First-principles data

We ran DFT-HSE06 on P substituting for N adjacent to F at an interstitial site in GaN (gallium nitride) (charge 0, spin 1/2, about Cs symmetry, nucleus: Ga with 4 N at 1.96 to 2.01 Å and 1 F at 2.08 Å, 3.75 Å from the atom with the most spin, mean of 2 alike) (remark: this charge is never the stable one; the isotropic part lacks core polarization) and found that its Fermi contact term for ⁶⁹Ga is -11.6 MHz and its axial hyperfine coupling constant b of ⁶⁹Ga (with A∥ = a + 2b) is 0.47 MHz.